First-principles data

Calculations on the reaction HfCl4 → HfCl3* + Cl* at a full inhibitor layer of aniline (bound by aniline → aniline*; 3.3 per nm²) on amorphous HfO₂ with 6.7 × 10¹⁴ F atoms/cm² (in-plane cell area 1.19 nm²) with rev-vdW-DF2//r2SCAN+rVV10 (remark: not checked against measurements; a surface atom is drawn up, over an unknown barrier; one patch of a glass that a learned potential made; the slab has a lower form) yield a ΔE_r for forming the adsorbed products from the non-interacting reactants of -0.40 eV.